Calculated properties

AlInN₂ (Pna2₁, No. 33)
functional: r2SCAN+rVV10
bulk modulus B0: 177 GPa

Ba2LaNbO6 (C2/m)
functional: DFT (r2SCAN)
bulk modulus B0: 130 GPa

cubic antiperovskite Mg₃SbN
functional: r2SCAN+rVV10
bulk modulus B0: 88 GPa

GeAsSe (Pnna)
functional: r2SCAN+rVV10
bulk modulus B0: 28 GPa

CuSbS₃ (R3̄, No. 148)
functional: r2SCAN+rVV10
bulk modulus B0: 45 GPa

Ta₂ZrC (Cmmm, No. 65)
functional: DFT (r2SCAN)
bulk modulus B0: 188 GPa

ZnCu₄Pt₃ (Immm, No. 71)
functional: DFT (r2SCAN)
bulk modulus B0: 197 GPa

AlZr₃C (P4/mbm, No. 127)
functional: DFT (r2SCAN)
bulk modulus B0: 142 GPa